Calculated properties

At the DFT (r2SCAN) level, a periodically ordered alloy containing 1 C_In per 8 In lattice sites in indium phosphide (No. 216) (cell formula In<sub>7</sub>CP<sub>8</sub>, SG F-43m, charge 0, shear plane (111), shear direction [11-2], other σ<sub>ij</sub> = 0) shows a bond distance r_In–P (bond with the largest elongation, shear strain 17.5%) of 2.743 angstrom, a bond distance r_In–P (bond with the largest elongation, shear strain 21%) of 2.781 angstrom, a bond distance r_In–P (bond with the largest elongation, shear strain 22.8%) of 2.798 angstrom and a bond distance r_In–P (bond with the largest elongation, shear strain 24.5%) of 2.824 angstrom.